formula & space group & system & theory & cell volume per atom [Å³/atom] \\
\hline
Cd4BeSeTe4 & Imm2, No. 44 & - & r²SCAN & 31 \\
Sc2HfN & Immm & -1.2% biaxial strain in the (001) plane & HSE06 & 18 \\
Co6Ti4ZrLu & I4/mmm, No. 139 & - & PBEsol & 14 \\
BiRuTa & F-43m, No. 216 & - & SCAN+rVV10 & 20 \\